We ran mBEEF on yttrium palladium germanide (YPdGe2) in Cmcm, no. 63 and found that its density of states within about 0.2 eV of the Fermi energy is 0.309 states/eV per atom.
When the (110) surface plane of intermetallic V2CrMn in Fm-3m, no. 225 (4.0 Å film) is calculated with LDA, the density of states within about 0.2 eV of the Fermi energy is 1.406 states/eV per atom.
When a (100) thin film of intermetallic Rh4Ni5 (about 8 Å thick ({110} on the underlying cubic axes)) is calculated with HSE06, the density of states within about 0.2 eV of the Fermi energy is 0.348 states/eV per atom, the spin polarization near the Fermi level is -32.94 % and the largest local magnetic moment (spin contribution) is 1.255 Bohr magnetons.
We ran r²SCAN on intermetallic FeCo3Pd2 in P-3m1, no. 164 and found that its density of states within about 0.2 eV of the Fermi energy is 0.773 states/eV per atom, its spin polarization near the Fermi level is -65.02 % and its largest local magnetic moment (spin contribution) is 2.996 Bohr magnetons.
When the (10-11) surface plane of scandium aluminum silicide (ScAl2Si2) in P-3m1, no. 164 (9.3 Å film) is calculated with r²SCAN, the density of states within about 0.2 eV of the Fermi energy is 0.355 states/eV per atom.
We ran HISS+SOC on the (100) surface plane of intermetallic MgAuZn2 in I4/mmm, no. 139 (6.0 Å film) (remark: doubtful) and found that its density of states within about 0.2 eV of the Fermi energy is 0.333 states/eV per atom.
We ran PBEsol on mercury bismuth arsenide (HgBiAs) in P3m1, no. 156 and found that its density of states within about 0.2 eV of the Fermi energy is 0.337 states/eV per atom, its mean magnitude of the group velocity on the Fermi surface is 8.101 10⁵ m/s, its G_VRH is 16.24 GPa, its modulus of elasticity (Hill average) is 42.58 GPa, its c11 is 71.91 GPa and its c12 is 20.01 GPa.
We ran WC on the (110) surface plane of intermetallic FePd2Zn in P4/mmm, no. 123 (5.9 Å film) and found that its density of states within about 0.2 eV of the Fermi energy is 0.624 states/eV per atom, its spin polarization near the Fermi level is -59.48 % and its largest local magnetic moment (spin contribution) is 3.360 Bohr magnetons.